Simulation summary

formula; symmetry; case; theory; remark; hafnium-177 hyperfine interaction tensor eigenvalue closest to zero [MHz]; ¹⁷⁷Hf HFC principal value Aii (second largest in magnitude) [MHz]; principal component of A(¹⁷⁷Hf) with the largest absolute value [MHz]
monoclinic HfO2; P21/c; In on Hf's site next to Nb on Hf's site, charge +1, spin 1/2, about C1 symmetry, nucleus: Hf with 7 O at 2.04 to 2.20 Å, 2.14 Å from the atom with the most spin; HSE06 hybrid DFT; the isotropic part lacks core polarization; -17.2; -18.4; -20.1